First-principles data

Formula  Space group  Functional  Energy of formation [eV/atom]
FeIrMnGa  F-43m  TM  -0.24
ZrTi2Pt3Si3  P3m1  DFT (PBEsol)  -1.00